the (101) tetragonal Rb$_{2}$TeCl$_{2}$Br$_{4}$ surface (I4/m, tetragonal) (12.2 Å film) was studied in rev-vdW-DF2, where its electron affinity equals 4.0 eV.
Within r²SCAN, N substituting for O (2-fold site) in BaFe2B2O7 (R32) (1 in 28) (remark: not the ground state; doubtful) is found to have a net spin moment of the cell of 39 μB.
Within HSE, Na2CaMgBr6 (R3) is found to have a volume of 29 Å³/atom.
Within mBEEF, tetragonal GaCuY$_{2}$ (P4/mmm, tetragonal) (remark: doubtful: it includes the strain energy of another functional's geometry) is found to have an energy of formation of -0.5 eV/atom.
The neutral Cu$_{\mathrm{Al}}$ defect (site 2 of 4) in triclinic Al$_{8}$AgCuRh$_{2}$ (P$\bar{1}$, triclinic) (24-atom cell) was studied in r²SCAN+D3(BJ)-ATM, where its density of states within about 0.4 eV of the Fermi level equals 0.227 states/eV per atom.
Within r²SCAN, the neutral V$_{\mathrm{Ru}}$ defect in orthorhombic RuTiGe (Pnma, orthorhombic) (24-atom cell) is found to have a mean outward shift of the defect site's first shell of neighbours of -0.021 Å and a largest shift of a host atom of 0.408 Å.
Within r²SCAN, the (11$\bar{2}$0) hexagonal WZnN$_{2}$ surface (P6$_{3}$/mmc, hexagonal) (4.3 Å film) is found to have an electron affinity of 3.9 eV.
Within r²SCAN+rVV10, the (101) tetragonal Ga$_{3}$Ni$_{2}$Ru surface (P4/mmm, tetragonal) (8.4 Å film) is found to have a work function of 4.6 eV.